Q: What does Boltzmann equation in r²SCAN, with Y's mass set to 200 give for YSi8O (R-3m) (temperature: 300, mass of: Y, mass: 200.0)?
A: The r2SCAN Boltzmann-transport lattice thermal conductivity κ_lat at 300 K, averaged over x, y and z, with the mass of one element artificially changed is 27.99 W/mK, the largest principal value of the r2SCAN BTE lattice thermal conductivity tensor at 300 K with the mass of one element artificially altered is 37.93 W/mK, the lowest directional κL at 300 K (r2SCAN, phonon BTE, mass of one element altered) is 8.10 W/mK, the κ_lat anisotropy ratio (max/min) at 300 K from the r2SCAN phonon BTE with mass substitution on a single element is 4.68, the r2SCAN BTE isotope-pure κph at T = 300 K, averaged over directions, with one element assigned a different mass is 29.27 W/mK and the average frequency-normalised phonon broadening at 300 K from Boltzmann transport in r2SCAN with a modified mass for one element is 0.55 %.

Task: estimate the Boltzmann equation in r²SCAN, with La's mass set to 232 result for LaFe3CoSb12 (R-3) (temperature: 300, mass of: La, mass: 232.0).
Answer: r2SCAN Boltzmann-transport lattice thermal conductivity κ_lat at 300 K, averaged over x, y and z, with the mass of one element artificially changed 3.41 W/mK, largest principal value of the r2SCAN BTE lattice thermal conductivity tensor at 300 K with the mass of one element artificially altered 3.64 W/mK, lowest directional κL at 300 K (r2SCAN, phonon BTE, mass of one element altered) 3.29 W/mK, κ_lat anisotropy ratio (max/min) at 300 K from the r2SCAN phonon BTE with mass substitution on a single element 1.10, r2SCAN BTE isotope-pure κph at T = 300 K, averaged over directions, with one element assigned a different mass 3.43 W/mK and average frequency-normalised phonon broadening at 300 K from Boltzmann transport in r2SCAN with a modified mass for one element 0.85 %

Task: estimate the Boltzmann equation in r²SCAN+rVV10, with Ag's mass set to 197 result for orthorhombic sodium silver antimonide Na₂AgSb (Cmcm, orthorhombic) (temperature: 300, mass of: Ag, mass: 197.0).
Answer: r2SCAN Boltzmann-transport lattice thermal conductivity κ_lat at 300 K, averaged over x, y and z, with the mass of one element artificially changed 1.26 W/mK, largest principal value of the r2SCAN BTE lattice thermal conductivity tensor at 300 K with the mass of one element artificially altered 1.63 W/mK, lowest directional κL at 300 K (r2SCAN, phonon BTE, mass of one element altered) 1.07 W/mK, κ_lat anisotropy ratio (max/min) at 300 K from the r2SCAN phonon BTE with mass substitution on a single element 1.53, r2SCAN BTE isotope-pure κph at T = 300 K, averaged over directions, with one element assigned a different mass 1.26 W/mK and average frequency-normalised phonon broadening at 300 K from Boltzmann transport in r2SCAN with a modified mass for one element 3.61 %

Task: estimate the Boltzmann equation in r²SCAN, with Ge's mass set to 50.4 result for BeGeN2 (P-4m2) (temperature: 300, mass of: Ge, mass: 50.4).
Answer: r2SCAN Boltzmann-transport lattice thermal conductivity κ_lat at 300 K, averaged over x, y and z, with the mass of one element artificially changed 140.59 W/mK, largest principal value of the r2SCAN BTE lattice thermal conductivity tensor at 300 K with the mass of one element artificially altered 167.18 W/mK, lowest directional κL at 300 K (r2SCAN, phonon BTE, mass of one element altered) 87.42 W/mK, κ_lat anisotropy ratio (max/min) at 300 K from the r2SCAN phonon BTE with mass substitution on a single element 1.91, r2SCAN BTE isotope-pure κph at T = 300 K, averaged over directions, with one element assigned a different mass 180.55 W/mK and average frequency-normalised phonon broadening at 300 K from Boltzmann transport in r2SCAN with a modified mass for one element 0.20 %